Simulation summary

DFT (PBEsol) run on Mo5W4Zr (P4/mmm, #123) (remark: without LO-TO splitting) finished: highest phonon wavenumber at q = 0 (without LO–TO splitting) = 265 cm^-1
SevenNet-l3i5 (machine-learned potential) run on Ru6Ti5Sb (Immm, #71) (remark: without LO-TO splitting) finished: highest phonon wavenumber at q = 0 (without LO–TO splitting) = 257 cm^-1
PET-OMat-S (machine-learned potential) run on Rh5NbZr6 (Immm, #71) (remark: without LO-TO splitting) finished: highest phonon wavenumber at q = 0 (without LO–TO splitting) = 208 cm^-1
DFT (PBEsol) run on Ti2NbHfC4 (Cm, #8) (remark: without LO-TO splitting) finished: highest phonon wavenumber at q = 0 (without LO–TO splitting) = 735 cm^-1
MACE-MPA-0 (machine-learned potential) run on Pd2P (Cmc2_1, #36) (remark: doubtful: it relaxed to a cell whose proportions differ from the given one's by over 8%; without LO-TO splitting) finished: highest phonon wavenumber at q = 0 (without LO–TO splitting) = 352 cm^-1
DFT (PBEsol) run on Ag5Cu3 (R3m) (remark: without LO-TO splitting) finished: highest phonon wavenumber at q = 0 (without LO–TO splitting) = 239 cm^-1
MEAM (force field) run on CuNi8 (I4/mmm, #139) (remark: without LO-TO splitting) finished: highest phonon wavenumber at q = 0 (without LO–TO splitting) = 284 cm^-1
DFT (r2SCAN) run on Sn2Pt2NbSc (Pmn2_1, #31) (remark: without LO-TO splitting) finished: highest phonon wavenumber at q = 0 (without LO–TO splitting) = 262 cm^-1